Calculated properties

compound	symmetry	case	functional	remark	result
SbSeCl	-	N substituting for Se in a sheet, 1 in 10	HISS	doubtful	cell spin magnetic moment 1 μB
Mg2SrN2	P4mm	neutral nitrogen self-interstitial, calculated in a cell of 30 atoms	PBEsol+D3	-	cell spin magnetic moment 1 μB; largest atomic spin magnetic moment 0.395 μB
ZrBa6S8	Fm-3m	phosphorus on the sulfur site (5-fold site), 1-in-16 replacement	r²SCAN+rVV10	-	cell spin magnetic moment 1 μB; largest atomic spin magnetic moment 0.520 μB
pyrochlore Ta2Ca2O7	-	bismuth on the calcium site, 1-in-8 replacement	HSE06 hybrid DFT	doubtful	cell spin magnetic moment 0.500 μB; largest atomic spin magnetic moment 0.078 μB
Fr2AgInCl6	Fm-3m	Mg substituting for In, 1 in 4	r²SCAN+rVV10	doubtful	cell spin magnetic moment 0.957 μB
PdIrBaO6	P312	neutral barium self-interstitial, calculated in a cell of 27 atoms	r2SCAN meta-GGA	-	cell spin magnetic moment 7 μB; largest atomic spin magnetic moment 0.996 μB
Ruddlesden-Popper SnBa2O4	-	sodium on the tin site, 1-in-5 replacement	v2-sregTM	-	cell spin magnetic moment 3.001 μB
CaFeSbO5	C2/c	Ni substituting for Fe, 1 in 4	r²SCAN+rVV10	-	cell spin magnetic moment 2 μB; largest atomic spin magnetic moment 3.835 μB
chalcopyrite MgSiAs2	-	hafnium on the magnesium site, 1-in-10 replacement	r2SCAN meta-GGA	-	cell spin magnetic moment 2 μB; largest atomic spin magnetic moment 0.694 μB
Pb3SrTe4	Cmmm	neutral missing strontium atom, calculated in a cell of 32 atoms	HSE06 hybrid DFT	doubtful	cell spin magnetic moment 0.490 μB; largest atomic spin magnetic moment 0.120 μB
Chevrel-phase NpMo6Se8	R-3	V substituting for Mo, 1 in 12	DFT (PBEsol)	-	cell spin magnetic moment 7.334 μB; largest atomic spin magnetic moment 3.514 μB
MoBr4	C2/m	neutral Br vacancy (site 1 of 3), 30-atom cell	rVV10	doubtful: the moment doesn't fit the electron count, so bands are partly filled on this k-mesh	cell spin magnetic moment 6.398 μB; largest atomic spin magnetic moment 1.568 μB
chalcopyrite AlAgSe2	-	tantalum on the silver site, 1-in-10 replacement	HLE17	-	cell spin magnetic moment 4.001 μB; largest atomic spin magnetic moment 2.418 μB
CsGaS3	P21/c	Ge substituting for Ga, 1 in 8	DFT-LDA	-	cell spin magnetic moment 1 μB; largest atomic spin magnetic moment 0.263 μB
scheelite-type VLuO4	I4_1/a	titanium on the vanadium site, 1-in-4 replacement	vdW-DF2	-	cell spin magnetic moment 1 μB; largest atomic spin magnetic moment 0.126 μB
MnRb2I6	Fm-3m	neutral missing iodine atom, calculated in a cell of 36 atoms	r²SCAN+rVV10	-	cell spin magnetic moment 13 μB; largest atomic spin magnetic moment 4.058 μB